Simulation summary

[r²SCAN] amorphous InGaZnO4 generated with a cooling rate of 270 K/ps, O atom (bonded to 1 Ga and 3 Zn; 3.23 Å from the defect) at an O vacancy (charge 0; the missing O was bonded to 2 In and 2 Zn; nearest metals In at 1.4 Å, Zn at 2.0 Å, Zn at 2.0 Å, Zn at 3.3 Å and Ga at 3.3 Å) (remark: not checked against measurements; a learned potential made the glass; the structure isn't a minimum in HSE06; includes a lasting rearrangement of the glass; with the core hole its sign may differ): initial-state O 1s binding-energy shift (relative to its element's mean in the defect-free film) = 0.03 eV, initial-state O 1s binding-energy shift (relative to the same atom without the defect) = 0.09 eV